| Compound | Case | Functional | Relaxation volume (charge 0) [Å³] | Slope of the formation energy with tensile biaxial strain in the (001) plane (charge 0) [meV/%] | Slope of the formation energy with tensile strain under uniaxial stress along [110] (charge 0, minimum over orientations) [meV/%] | Slope of the formation energy with tensile strain under uniaxial stress along [110] (charge 0, maximum over orientations) [meV/%] |
|---|---|---|---|---|---|---|
| diamond cubic Si | Sb_Si-Se_Si, lowest formation energy configuration for each q | DD-r2SCAN | 15.2 | -119 | -84 | -28 |